ωB97M-V/SMD//B3LYP-D4 gives the first intermediate in the aqueous cleavage of the Si-N bond of Si(OSiH3)3-NHSiH3 (a cluster model of silicon oxynitride) by H2PO4⁻ (3 further explicit waters, etchant at 1 mol/L, associative path; at this point: adduct) a Wiberg bond index (WBI) for the Si-N bond to the departing group of 0.75, an IAO charge on the central Si atom of 1.80 e and a leaving N atom charge (IAO) of -1.16 e.

ωB97M-V/SMD//B3LYP-D4 predicts that the intermediate in the aqueous cleavage of the Si-N bond of Si(OSi(OH)3)(OH)2-NHSiH3 (a cluster model of nitride with silica on it) by H2PO4⁻ (3 further explicit waters, etchant at 1 mol/L, associative path; at this point: adduct) has a Wiberg bond index (WBI) for the Si-N bond to the departing group of 0.40, an IAO charge on the central Si atom of 1.85 e and a leaving N atom charge (IAO) of -0.94 e.

ωB97M-V/SMD//B3LYP-D4 gives the third intermediate in the aqueous cleavage of the Si-N bond of Si(NHSiH3)2(OH)-NHSiH3 (a cluster model of silicon nitride) by HF with HCl (3 further explicit waters, etchant at 1 mol/L, its parts already together, associative path; at this point: adduct) a Wiberg bond index (WBI) for the Si-N bond to the departing group of 0.54, an IAO charge on the central Si atom of 1.81 e, a leaving N atom charge (IAO) of -0.97 e and a bond order (Wiberg) of the new Si–F linkage of 0.48.

ωB97M-V/SMD//B3LYP-D4 gives intermediate 2 for H3O⁺-promoted hydrolysis of the Si–N bond of SiF3–N(SiH3)2, a cluster model of silicon nitride, in water (1 further explicit water, etchant at 1 mol/L, associative path; at this point: adduct) a Wiberg bond index (WBI) for the Si-N bond to the departing group of 0.50, an IAO charge on the central Si atom of 2.03 e, a leaving N atom charge (IAO) of -1.09 e and a bond order (Wiberg) of the new Si–O linkage of 0.51.

ωB97M-V/SMD//B3LYP-D4 gives the second TS of H3PO4-promoted hydrolytic Si–N bond scission in aqueous SiF3-NHCH3 (a molecular model of SiCN) (3 further explicit waters, etchant at 1 mol/L, associative path; at this point: 2 H transfers) a Wiberg bond index (WBI) for the Si-N bond to the departing group of 0.74, an IAO charge on the central Si atom of 1.95 e and a leaving N atom charge (IAO) of -0.83 e.

ωB97M-V/SMD//B3LYP-D4 gives the fifth transition state in the aqueous cleavage of the Si-N bond of Si(NH2)3-N(CH3)SiH3 (a cluster model of SiCN) by HF with H3O⁺ (3 further explicit waters, etchant at 1 mol/L, its parts already together, associative path; at this point: H transfer) a Wiberg bond index (WBI) for the Si-N bond to the departing group of 0.54 and a leaving N atom charge (IAO) of -0.86 e.

ωB97M-V/SMD//B3LYP-D4 predicts that the second transition state in the aqueous cleavage of the Si-N bond of Si(NH2)2(OH)-NH2 (a cluster model of silicon nitride) by acid hydrolysis with H3O⁺ (3 further explicit waters, etchant at 1 mol/L, associative path; at this point: H transfer) has a Wiberg bond index (WBI) for the Si-N bond to the departing group of 0.41, an IAO charge on the central Si atom of 1.76 e and a leaving N atom charge (IAO) of -0.77 e.

ωB97M-V/SMD//B3LYP-D4 predicts that the third intermediate in the aqueous cleavage of the Si-N bond of Si(OSiH3)2(NH2)-NHSiH3 (a cluster model of silicon oxynitride) by water (helped by NH3) (3 further explicit waters, etchant at 1 mol/L, associative path; at this point: adduct) has a Wiberg bond index (WBI) for the Si-N bond to the departing group of 0.75, an IAO charge on the central Si atom of 1.76 e and a leaving N atom charge (IAO) of -1.17 e.

ωB97M-V/SMD//B3LYP-D4 predicts that transition state 2 of the SiF3-NHSiH3 + OH⁻ reaction in water (Si-N cleavage, silicon nitride cluster model) (no further explicit waters, etchant at 1 mol/L, associative path; at this point: Si-N breaks and H transfer) has a Wiberg bond index (WBI) for the Si-N bond to the departing group of 0.40, an IAO charge on the central Si atom of 1.97 e and a leaving N atom charge (IAO) of -1.11 e.

ωB97M-V/SMD//B3LYP-D4 gives the second transition state in the aqueous cleavage of the Si-N bond of Si(OPO(OH)2)(OH)2-NHSiH3 (a cluster model of nitride in phosphoric acid) by HO2⁻ (keeping its O-O bond) (3 further explicit waters, etchant at 1 mol/L, associative path; at this point: Si-N breaks) a Wiberg bond index (WBI) for the Si-N bond to the departing group of 0.15, an IAO charge on the central Si atom of 1.90 e and a leaving N atom charge (IAO) of -0.99 e.

ωB97M-V/SMD//B3LYP-D4 gives the first intermediate in the aqueous cleavage of the Si-N bond of Si(OH)2-NH in the ring Si(OH)2NH(SiH2NH) (a cluster model of silicon nitride) by water (helped by H3PO4) (3 further explicit waters, etchant at 1 mol/L, associative path; at this point: adduct) a Wiberg bond index (WBI) for the Si-N bond to the departing group of 0.33 and a leaving N atom charge (IAO) of -0.97 e.